{"compound": "reaction Ru(EtCp)2* → Ru(EtCp)* + (EtCp)* on Ru(10-15) precovered with 5.9 NH per nm²", "system": "in-plane cell area 1.69 nm²", "method": "optB88-vdW//rev-vdW-DF2", "remark": "the same calculation in rev-vdW-DF2 missed its lab check on clean surfaces' barriers; the barrier may be too high, as the path starts above the reactants' lowest state; the layer rearranges into a higher form than its reference, and a lower one may exist; the search may have missed a lower arrangement of the layer", "apparent activation barrier, referenced to the gas-phase reactant [eV]": -0.87, "ΔEa,app (covered − clean), with gas-phase reference states [eV]": 1.99}
{"compound": "bond-breaking step HCOOH* → COOH* + hydrogen adatom on molybdenum (110) with a preadsorbed (CH3)3CN density of 2.9 nm⁻²", "system": "in-plane cell area 1.75 nm²", "method": "RPBE//rev-vdW-DF2", "remark": "any barrier to entering the layer is left out", "apparent activation barrier, referenced to the gas-phase reactant [eV]": 0.13}
{"compound": "H2O2* decomposition to 2 OH* on the (111) surface of rhodium already carrying 1.9 cyclopentadienyl (Cp) groups per square nanometer", "system": "in-plane cell area 1.57 nm²", "method": "rev-vdW-DF2", "remark": "this method missed its lab check on clean surfaces' barriers; any barrier to entering the layer is left out", "apparent activation barrier, referenced to the gas-phase reactant [eV]": -0.70}
{"compound": "reaction Ir(MeCp)(cod)* → Ir(cyclo[CCH2CH2CHCHCH2CH2CH])(MeCp)* + H* on Ir(111) precovered with 3.7 NH per nm²", "system": "1.61 nm² cell, cod: 1,5-cyclooctadiene", "method": "rev-vdW-DF2", "remark": "this method missed its lab check on clean surfaces' barriers; the layer has a lower arrangement that the search missed; the search may have missed a lower arrangement of the layer; any barrier to entering the layer is left out", "apparent activation barrier, referenced to the gas-phase reactant [eV]": -0.02}